Task: estimate the r2SCAN result for Nb on Ge's site in zinc-blende GeSi in F-43m.
Answer: distance from the Nb atom to its nearest neighbour, Si (charge +1) 2.46 Å, displacement of the Nb atom from the lattice site (charge +1) 0.89 Å, distance from the Nb atom to its nearest neighbour, Si (charge 0) 2.47 Å, displacement of the Nb atom from the lattice site (charge 0) 0.32 Å, distance from the Nb atom to its nearest neighbour, Si (charge -1) 2.47 Å and displacement of the Nb atom from the lattice site (charge -1) 0.13 Å